At the a collision-limit estimate on PBE0-D3(BJ) level, the gas-phase reaction Fe(chd)(CO)3 → Fe(chd)(CO)2 + CO (chd: 1,3-cyclohexadiene) (remark: not checked against measurements; a ground state's spin is unsure) shows a log10 of the upper limit to the high-pressure-limit rate constant (s⁻¹) at 200 °C of -3.4, a log10 of the upper limit to the high-pressure-limit rate constant (s⁻¹) at 300 °C of 0.5 and a log10 of the upper limit to the high-pressure-limit rate constant (s⁻¹) at 400 °C of 3.1.
According to a collision-limit estimate on r2SCAN-D4//PBE0-D3(BJ), the gas-phase reaction Li(triaz) → Li + triaz (triaz: 1,3-diisopropyltriazenido) (remark: not checked against measurements) has a log10 of the upper limit to the high-pressure-limit rate constant (s⁻¹) at 200 °C of -19.9, a log10 of the upper limit to the high-pressure-limit rate constant (s⁻¹) at 300 °C of -13.4 and a log10 of the upper limit to the high-pressure-limit rate constant (s⁻¹) at 400 °C of -8.9.
At the a collision-limit estimate on CCSD(T)//PBE0-D3(BJ) level, the gas-phase reaction Be(OEt)2 → Be(OEt) + OEt (remark: not checked against measurements) shows a log10 of the upper limit to the high-pressure-limit rate constant (s⁻¹) at 200 °C of -37.5, a log10 of the upper limit to the high-pressure-limit rate constant (s⁻¹) at 300 °C of -27.5 and a log10 of the upper limit to the high-pressure-limit rate constant (s⁻¹) at 400 °C of -20.5.
At the a collision-limit estimate on CCSD(T)//PBE0-D3(BJ) level, the gas-phase reaction SbMe2(tBu) → SbMe2 + tBu (remark: not checked against measurements) shows a log10 of the upper limit to the high-pressure-limit rate constant (s⁻¹) at 200 °C of -4.6, a log10 of the upper limit to the high-pressure-limit rate constant (s⁻¹) at 300 °C of -0.3 and a log10 of the upper limit to the high-pressure-limit rate constant (s⁻¹) at 400 °C of 2.6.
At the a collision-limit estimate on ωB97M(2)//PBE0-D3(BJ) level, the gas-phase reaction Co(Me-amd)2 → Co(Me-amd) + Me-amd (Me-amd: N,N'-dimethylacetamidinato) (remark: not checked against measurements; a ground state's spin is unsure) shows a log10 of the upper limit to the high-pressure-limit rate constant (s⁻¹) at 200 °C of -23.6, a log10 of the upper limit to the high-pressure-limit rate constant (s⁻¹) at 300 °C of -16.0 and a log10 of the upper limit to the high-pressure-limit rate constant (s⁻¹) at 400 °C of -10.7.
According to a collision-limit estimate on CCSD(T)//PBE0-D3(BJ), the gas-phase reaction V(NtBu)Br3 → V(NtBu)Br2 + Br (remark: not checked against measurements) has a log10 of the upper limit to the high-pressure-limit rate constant (s⁻¹) at 200 °C of -13.1, a log10 of the upper limit to the high-pressure-limit rate constant (s⁻¹) at 300 °C of -7.6 and a log10 of the upper limit to the high-pressure-limit rate constant (s⁻¹) at 400 °C of -3.8.
According to a collision-limit estimate on CCSD(T)//PBE0-D3(BJ), the gas-phase reaction IrCp(vtms)(CO) → IrCp(vtms) + CO (vtms: vinyltrimethylsilane) (remark: not checked against measurements) has a log10 of the upper limit to the high-pressure-limit rate constant (s⁻¹) at 200 °C of -5.3, a log10 of the upper limit to the high-pressure-limit rate constant (s⁻¹) at 300 °C of -1.3 and a log10 of the upper limit to the high-pressure-limit rate constant (s⁻¹) at 400 °C of 1.5.
According to a collision-limit estimate on PBE0-D3(BJ), the gas-phase reaction PH2I → PH2 + I (remark: not checked against measurements) has a log10 of the upper limit to the high-pressure-limit rate constant (s⁻¹) at 200 °C of -7.4, a log10 of the upper limit to the high-pressure-limit rate constant (s⁻¹) at 300 °C of -3.3 and a log10 of the upper limit to the high-pressure-limit rate constant (s⁻¹) at 400 °C of -0.5.
At the a collision-limit estimate on r2SCAN-D4//PBE0-D3(BJ) level, the gas-phase reaction TeCl(OtBu) → TeCl + OtBu (remark: not checked against measurements; spin-orbit coupling is treated only roughly) shows a log10 of the upper limit to the high-pressure-limit rate constant (s⁻¹) at 200 °C of -5.1, a log10 of the upper limit to the high-pressure-limit rate constant (s⁻¹) at 300 °C of -1.0 and a log10 of the upper limit to the high-pressure-limit rate constant (s⁻¹) at 400 °C of 1.9.
According to a collision-limit estimate on PBE0-D3(BJ), the gas-phase reaction InCl2(NC4H8) → InCl2 + NC4H8 (NC4H8: pyrrolidino) (remark: not checked against measurements) has a log10 of the upper limit to the high-pressure-limit rate constant (s⁻¹) at 200 °C of -3.6, a log10 of the upper limit to the high-pressure-limit rate constant (s⁻¹) at 300 °C of 0.5 and a log10 of the upper limit to the high-pressure-limit rate constant (s⁻¹) at 400 °C of 3.3.
According to a collision-limit estimate on PBE0-D3(BJ), the gas-phase reaction HfCl3(NEtMe) → HfCl3 + NEtMe (remark: not checked against measurements) has a log10 of the upper limit to the high-pressure-limit rate constant (s⁻¹) at 200 °C of -23.7, a log10 of the upper limit to the high-pressure-limit rate constant (s⁻¹) at 300 °C of -16.2 and a log10 of the upper limit to the high-pressure-limit rate constant (s⁻¹) at 400 °C of -11.0.
According to a collision-limit estimate on PBE0-D3(BJ), the gas-phase reaction [Sn(NEt2)2]2 → 2 Sn(NEt2)2 (remark: not checked against measurements) has a log10 of the upper limit to the high-pressure-limit rate constant (s⁻¹) at 200 °C of 7.7, a log10 of the upper limit to the high-pressure-limit rate constant (s⁻¹) at 300 °C of 9.9 and a log10 of the upper limit to the high-pressure-limit rate constant (s⁻¹) at 400 °C of 11.5.